- ScIn2AlN4 (Amm2), at 8 GPa: r2SCAN average volume per atom 13.3 Å^3/atom
- Zn2OS (No. 122): LDA average volume per atom 14.6 Å^3/atom
- FeAu7 (Fm-3m): LDA (remark: not the ground state) average volume per atom 16.2 Å^3/atom
- zirconium ditelluride (No. 166): r2SCAN+D3(BJ)+SOC average volume per atom 31.8 Å^3/atom
- Hg6Se4TeS (Cm): PBEsol average volume per atom 29.1 Å^3/atom
- TaTi5 (No. 189): EAM (force field) average volume per atom 17.8 Å^3/atom
- Cd2Mg2STe3 (No. 8): BEEF-vdW average volume per atom 32.9 Å^3/atom
- Pt2MoW (No. 139): LAK average volume per atom 15.7 Å^3/atom